First-principles data

Compound & Method & Remark & Result \\
\hline
P213 OsSi(110) on Pm-3m PbTiO3(110) & r2SCAN+rVV10 & - & work of separation per unit area 2.09 J/m2; shortest distance across the interface 1.69 angstrom; interface dipole 1.97 eV \\
Fd-3m ZrMo2(111) on P63/mmc Ru(10-11), fit 2 & r2SCAN+rVV10 & - & work of separation per unit area 5.99 J/m2; shortest distance across the interface 2.47 angstrom; contact potential difference Φ(ZrMo₂) − Φ(Ru) -0.428 eV \\
Cmc2₁ Si₂N₂O(010) covered by P6₃/mmc Be(0001) & r2SCAN+rVV10 & this method failed a lab check: work of separation & work of separation per unit area 1.85 J/m2 \\
Fm3̄m Au(111) covered by Fd3̄m Fe₃O₄(111) & r2SCAN+rVV10 & - & work of separation per unit area 2.09 J/m2; shortest distance across the interface 2.60 angstrom; contact potential difference Φ(Fe₃O₄) − Φ(Au) -1.50 eV \\